When a neutral Rh monovacancy (VRh) in hexagonal SrRh₆Sn₃Sb (P6̄m2) (site 3k at 0.21 0.79 0.5, Rh-rich) is calculated with DFT-r2SCAN, the defect formation enthalpy ΔHf is 0.82 eV.

When the (101) surface of Pb(AsF6)F (P-1) (ending in F over half a plane of F, half a plane of F, AsF, F and F) is calculated with r²SCAN+rVV10, the surface energy per unit area is 0.36 J/m^2.

When a La-for-Sr substitution (LaSr) in monoclinic SrGaTaO₅ (C2/c) is calculated with r²SCAN with HSE06 band edges (remark: further charges may be stable), the unpaired electron count at charge +1 is 0.00 and the unpaired electron count at charge 0 is 1.

When a native Li interstitial (Liᵢ) in triclinic Li₈Nb₂O₉ (P1̄) is calculated with DFT-HSE06 (remark: further charges may be stable), the charge-state transition level (+/0) referenced to the VBM is 4.49 eV and the charge-state transition level (+/0) under the CBM is 0.45 eV.